Simulation summary

Task: estimate the rev-vdW-DF2 result for rhombohedral Bi3InS6 in R3m.
Answer: D_calc 6.14 g cm⁻³ and ΔE vs. competing phases 27 meV per atom

Task: estimate the DFT-r2SCAN result for rhombohedral Ca3In(BO3)3 in R-3.
Answer: D_calc 3.67 g cm⁻³, ΔE vs. competing phases 26 meV per atom and crystal binding energy relative to isolated atoms 6.15 eV per atom

Q: What does DFT-r2SCAN give for LiScO2 in R-3m?
A: The D_calc is 3.44 g cm⁻³, the ΔE vs. competing phases is 44 meV per atom and the crystal binding energy relative to isolated atoms is 6.03 eV per atom.

Q: What does r2SCAN+rVV10 give for trigonal ZrTeSe in P3m1?
A: The D_calc is 5.81 g cm⁻³, the ΔE vs. competing phases is 3 meV per atom and the crystal binding energy relative to isolated atoms is 5.04 eV per atom.

Task: estimate the DFT-r2SCAN result for orthorhombic Ti3C2N in Immm.
Answer: D_calc 5.08 g cm⁻³, ΔE vs. competing phases -5 meV per atom, crystal binding energy relative to isolated atoms 7.02 eV per atom and electronic DOS g(EF) 0.25 per eV per atom

Task: estimate the DFT-r2SCAN result for half-Heusler ScAuSn in F-43m.
Answer: D_calc 8.87 g cm⁻³, ΔE vs. competing phases -167 meV per atom and crystal binding energy relative to isolated atoms 4.42 eV per atom

Task: estimate the DFT-r2SCAN result for MgGa2SiN4 in I-42m.
Answer: D_calc 4.69 g cm⁻³, ΔE vs. competing phases 29 meV per atom and crystal binding energy relative to isolated atoms 4.87 eV per atom

Q: What does DFT-PBEsol give for cubic TiCoBi in F-43m?
A: The D_calc is 9.96 g cm⁻³ and the ΔE vs. competing phases is -63 meV per atom.

Task: estimate the r2SCAN+rVV10 result for monoclinic dialuminum trisulfide in Cc.
Answer: D_calc 2.33 g cm⁻³ and crystal binding energy relative to isolated atoms 4.59 eV per atom
Measurements on Al2S3 (P61) find a cohesive energy of 4.59 eV per atom (heats of formation). Measurements on Al2S3 (hexagonal, P63mc) find a density of 2.37 g/cm³.

Task: estimate the DFT-r2SCAN result for Ti3MoRh2 in P4/mmm.
Answer: D_calc 8.20 g cm⁻³, crystal binding energy relative to isolated atoms 5.74 eV per atom and electronic DOS g(EF) 0.622 per eV per atom

Q: What does DFT-r2SCAN give for α-copper(I) gallium oxide?
A: The D_calc is 6.30 g cm⁻³, the ΔE vs. competing phases is -12 meV per atom and the crystal binding energy relative to isolated atoms is 4.61 eV per atom.
In experiments on it, the density is 6.034 g/cm³ (X-ray).

Task: estimate the r2SCAN+rVV10 result for rhombohedral Ho2CTe in R-3m.
Answer: D_calc 9.04 g cm⁻³, ΔE vs. competing phases 6 meV per atom and electronic DOS g(EF) 0.10 per eV per atom

Q: What does DFT-r2SCAN give for LaGaO3 in Pm-3m?
A: The D_calc is 7.31 g cm⁻³, the ΔE vs. competing phases is 40 meV per atom and the crystal binding energy relative to isolated atoms is 5.98 eV per atom.
Experimentally, LaGaO3 (perovskite, Pnma) has a density of 7.208 g/cm³ (from unit-cell volume).

Q: What does DFT-r2SCAN give for tetragonal AgAlSnS4 in I-4?
A: The D_calc is 3.75 g cm⁻³, the ΔE vs. competing phases is 28 meV per atom and the crystal binding energy relative to isolated atoms is 3.78 eV per atom.

Task: estimate the DFT-r2SCAN result for orthorhombic Y3Co3Ga8 in Immm.
Answer: D_calc 6.97 g cm⁻³, ΔE vs. competing phases 44 meV per atom, crystal binding energy relative to isolated atoms 4.03 eV per atom and electronic DOS g(EF) 0.31 per eV per atom

Task: estimate the r2SCAN+U result for hexagonal Sn5W8O22 in P63/m.
Answer: D_calc 8.30 g cm⁻³ and ΔE vs. competing phases 27 meV per atom